First-principles data

PBE run on WCoP [Pnma], -0.5% biaxial strain in the (001) plane finished: volume per atom = 12.1 Å³/atom
PET-OMat-S (machine-learned potential) run on MoHfSi [F-43m] finished: volume per atom = 19.6 Å³/atom
MACE-MPA-0 (machine-learned potential) run on Cd5S4Se [Immm] finished: volume per atom = 21.4 Å³/atom
r2SCAN run on GaIn3Te3Se [Immm], +2.4% uniaxial strain along [100] finished: volume per atom = 28.3 Å³/atom
PBE run on GaAu3Mg3Sb [R3m] finished: volume per atom = 20.8 Å³/atom
PET-OMAD-S (machine-learned potential) run on IrPd2Ti [Fm-3m] finished: volume per atom = 14.7 Å³/atom
PBE run on WV2RuO10 [Pmn2_1] finished: volume per atom = 15.9 Å³/atom
GFN1-xTB (tight binding) run on WMoS4 [P-6m2], -2% uniaxial strain along [11-20] (remark: doubtful: it relaxed to a cell whose proportions differ from the given one's by over 8%) finished: volume per atom = 17.1 Å³/atom